crystal	space group	case	theory	remark	result
BiNaSe₂	R3̄m, no. 166	-	ensemble Monte Carlo (on r2SCAN's valleys corrected by HSE06)	-	peak electron drift velocity 1.29 10⁷ cm/s; field E at which electron v_d reaches 90% of v_max 49 kV/cm; Monte Carlo electron mobility along the field 300 cm²/(V s); ensemble-averaged electron energy at a field strength of 100 kV/cm 0.511 eV; electron ⟨v⟩ over the first 50 nm travelled at F = 100 kV/cm 1.73 10⁷ cm/s; electron drift velocity v_d at E = 100 kV/cm 1.17 10⁷ cm/s
defect chalcopyrite Ga₂HgTe₄	I4̄, no. 82	bands: hse06, direction: fastest, kelvin: 300, field: 20, length: 50, height: 0.17	ensemble Monte Carlo (on r2SCAN's valleys corrected by HSE06, with an input set by hand)	with an input chosen by hand	peak electron drift velocity 0.69 10⁷ cm/s; field E at which electron v_d reaches 90% of v_max 13 kV/cm; electron velocity roll-off from the peak field E_p to 2E_p 15 %; electron drift velocity v_d at E = 20 kV/cm 0.688 10⁷ cm/s; ensemble-averaged electron energy at a field strength of 20 kV/cm 0.113 eV; electron ⟨v⟩ over the first 50 nm travelled at F = 20 kV/cm 0.80 10⁷ cm/s